Computed values

| Compound | Symmetry | System | Method | Remark | Result |
|---|---|---|---|---|---|
| AlSiS3 | P-31m | - | r2SCAN+D3(BJ) | - | effective mass of electrons 0.43 m₀ |
| Sc₂VAsO₈ | I4̄m2 | - | r2SCAN | - | cell volume per atom 12 Å³/atom |
| trirutile Ta₂VO₆ | - | Sn_V, 1/4 substitution | PBEsol | not the ground state | calculated energy gap between occupied and unoccupied states 0.020 eV |
| Li2Ba2ZrS5 | C2/m | (010) surface, 4.0 Å film | HSE06 | - | calculated lowest direct bandgap 3.537 eV |
| InSn2Te3 | P-3m1 | (11-20) surface, 4.4 Å film | MS1 | - | work function Φ 4.1 eV |
| MgScZnIn | F-43m | (110) surface, 12.0 Å film | LDA | doubtful: it includes the strain energy of another functional's geometry | specific surface energy 1.2 J/m² |
| Cu2HgGeS2Te2 | Fmm2 | Mg substituting for Cu, 1 in 8 | r2SCAN | - | ΔE_sub -1.4 eV |
| RbLiZnO₂ | C2/m | - | PBEsol | without LO-TO splitting | highest Γ-point phonon frequency 590 cm^-1 |
| zirconium(IV) fluoride | P2₁/c | (0 0 1) face, 7.7 Å thick film | HSE06 | - | calculated lowest direct bandgap 7.177 eV |
| Ba₂SrPbSe₄ | P2/m | neutral Sr_Ba (site 1 of 2), 32-atom cell, μi = μi(pure element) | PBEsol | - | formation enthalpy 0.0 eV |
| trititanium aluminide | Pmmn | (1 0 0) face, 9.2 Å thick film | PBEsol | - | work function Φ 4.5 eV |
| La₂BiO₂ | I4/mmm | Ce_La, with 10% cerium | PBEsol | - | cell spin magnetic moment 0.084 Bohr magnetons; maximum local spin moment 0.081 Bohr magnetons |
| Hg₂Zn₂S₃Te | Pm | Sb_Te (next to 3 Hg and 1 Zn), 1/4 substitution | LDA | - | calculated energy gap between occupied and unoccupied states 0.000 eV |
| Al₄NPAs₂ | I4̄2m | - | HSE06 | - | elastic-constant Debye temperature TD 512.8 K |
| Pd2Te2SeS | - | sheet | vdW-DF-cx | - | density of electronic states g(E) within roughly 0.4 eV on either side of the Fermi level 0.454 states/eV per atom |
| MgLaRhSi₂ | F222 | - | PBEsol | doubtful: it relaxed to a cell whose proportions differ from the given one's by over 8% | calculated bandgap energy 0.0 eV |
| Ba2Sr2ZnHgBi4 | Cm | - | LDA | doubtful: it includes the strain energy of another functional's geometry | mixing energy relative to BaSrZnBi₂ and BaSrHgBi₂ in the Cmc21 structure 0.571 meV/atom |
| Mg3AuAg2 | - | (101) film, about 9 Å thick ({310} on the underlying cubic axes), with Cd for the outermost Ag | TM | - | work function Φ 3.7 eV |
| TaMoIr₂ | P4/mmm | neutral V_Ir, 32-atom cell, μi = μi(pure element) | LDA | doubtful: it includes the strain energy of another functional's geometry | formation enthalpy 4.0 eV |
| Ti₂ZnSn | P4/mmm | neutral V_Ti, 32-atom cell, μi = μi(pure element) | optPBE-vdW | doubtful: it includes the strain energy of another functional's geometry | formation enthalpy 1.2 eV |
| Ta₂Co | I4/mcm | Fe_Co, 1/8 substitution | SevenNet-0 (machine-learned potential) | - | ΔE_sub 0.1 eV |
| ScNbCo₄ | F4̄3m | neutral V_Sc, 24 atoms per supercell | PBEsol | - | density of electronic states g(E) within roughly 0.4 eV on either side of the Fermi level 1.308 states/eV per atom |
| Rb₂Na₂ThO₄ | C2/m | Pb_Na, 1/6 substitution | r2SCAN | doubtful | cell spin magnetic moment 1 Bohr magnetons |
| Mo₂SeTe₃ | - | neutral V_Te (site 2 of 3) in a sheet, 36 atoms per supercell | PBEsol | - | density of electronic states g(E) within roughly 0.4 eV on either side of the Fermi level 0.282 states/eV per atom |